DFT results

| formula | space group | method | result |
|---|---|---|---|
| Sc4 Se2 Te1 | Cmcm | r²SCAN | resistivity–mean free path product along the worst axis 33.3 ×10⁻¹⁶ Ω m² |
| Au2 Ga1 Pd5 | I4/mmm | r²SCAN | resistivity–mean free path product along the worst axis 23.6 ×10⁻¹⁶ Ω m²; spin polarization P of the electric current 5 % |
| Ga1 In5 Sc6 | Cmmm | r²SCAN | resistivity–mean free path product along the worst axis 18.5 ×10⁻¹⁶ Ω m² |
| Mn1 Nb1 Zr1 | I4mm | r²SCAN | resistivity–mean free path product along the worst axis 28.1 ×10⁻¹⁶ Ω m²; spin polarization P of the electric current 20 % |
| MgTaN2 | I41/amd | r²SCAN | resistivity–mean free path product along the worst axis 41.9 ×10⁻¹⁶ Ω m² |
| YFeCo2 | R-3m | r²SCAN | resistivity–mean free path product along the worst axis 19.9 ×10⁻¹⁶ Ω m²; spin polarization P of the electric current 22 % |
| Ge3 P1 Sc8 Te4 | R-3m | r²SCAN | resistivity–mean free path product along the worst axis 45.0 ×10⁻¹⁶ Ω m² |
| Hf2Pd3Au3 | R32 | r²SCAN | resistivity–mean free path product along the worst axis 16.8 ×10⁻¹⁶ Ω m² |
| MgHfZr2 | P4/mmm | r²SCAN | resistivity–mean free path product along the worst axis 18.8 ×10⁻¹⁶ Ω m² |
| P1 Pd8 | I4/mmm | r²SCAN | resistivity–mean free path product along the worst axis 8.68 ×10⁻¹⁶ Ω m² |
| Ni2 Si3 Ti3 | Cmcm | r²SCAN | resistivity–mean free path product along the worst axis 22.2 ×10⁻¹⁶ Ω m² |
| Ag6 In1 Mg1 | Amm2 | r²SCAN | resistivity–mean free path product along the worst axis 13.5 ×10⁻¹⁶ Ω m² |
| Rh6 Ti1 W1 | P-6m2 | r²SCAN | resistivity–mean free path product along the worst axis 10.1 ×10⁻¹⁶ Ω m² |
| Ca1 Pd1 Sn4 | Cmmm | r²SCAN | resistivity–mean free path product along the worst axis 41.6 ×10⁻¹⁶ Ω m² |
| P1 Pt3 Te4 Y8 | R-3m | r2SCAN+rVV10 | resistivity–mean free path product along the worst axis 38.2 ×10⁻¹⁶ Ω m² |
| B4 Rh6 Sr1 | P6/mmm | r²SCAN | resistivity–mean free path product along the worst axis 24.0 ×10⁻¹⁶ Ω m² |
| Ir2 Si2 Y3 | Cmcm | r²SCAN | resistivity–mean free path product along the worst axis 60.7 ×10⁻¹⁶ Ω m² |
| Hf2ZrNi | P4/mmm | r²SCAN | resistivity–mean free path product along the worst axis 12.3 ×10⁻¹⁶ Ω m² |
| Bi1 Cr1 Ir1 O6 | P42nm | r2SCAN+U | resistivity–mean free path product along the worst axis 244 ×10⁻¹⁶ Ω m²; spin polarization P of the electric current -19 % |
| Rh2 Ru1 Ta1 | P4/mmm | r²SCAN | resistivity–mean free path product along the worst axis 8.11 ×10⁻¹⁶ Ω m² |
| Au1 Rh2 Zn8 | C2/m | r²SCAN | resistivity–mean free path product along the worst axis 19.3 ×10⁻¹⁶ Ω m² |
| Cu1 Ta2 V3 | P63/mmc | r²SCAN | resistivity–mean free path product along the worst axis 16.4 ×10⁻¹⁶ Ω m² |
| Ba5 Mg18 Si13 | P-62m | r²SCAN | resistivity–mean free path product along the worst axis 526 ×10⁻¹⁶ Ω m² |
| Sc8MnZn2 | C2/m | r²SCAN | resistivity–mean free path product along the worst axis 64.1 ×10⁻¹⁶ Ω m² |
| Ga8 La2 Rh1 | P4/mmm | r²SCAN | resistivity–mean free path product along the worst axis 38.3 ×10⁻¹⁶ Ω m² |
| Nb5 Rh2 V1 | P-4m2 | r²SCAN | resistivity–mean free path product along the worst axis 16.5 ×10⁻¹⁶ Ω m²; spin polarization P of the electric current -25 % |
| Ce1 La2 Ni1 Pt2 Sn3 | Amm2 | r²SCAN | resistivity–mean free path product along the worst axis 50.8 ×10⁻¹⁶ Ω m² |
| Al5 Y3 | Cmcm | r²SCAN | resistivity–mean free path product along the worst axis 28.4 ×10⁻¹⁶ Ω m² |
| Ti3CrNi12 | P4/mmm | r²SCAN | resistivity–mean free path product along the worst axis 71.3 ×10⁻¹⁶ Ω m²; spin polarization P of the electric current -24 % |
| KPb2 | P63/mmc | r²SCAN | resistivity–mean free path product along the worst axis 22.5 ×10⁻¹⁶ Ω m² |
| Y2Pt3Al9 | C2/c | r²SCAN | resistivity–mean free path product along the worst axis 84.2 ×10⁻¹⁶ Ω m²; spin polarization P of the electric current 91 % |
| As3 Sr2 | Pnna | r2SCAN+rVV10 | resistivity–mean free path product along the worst axis 307 ×10⁻¹⁶ Ω m² |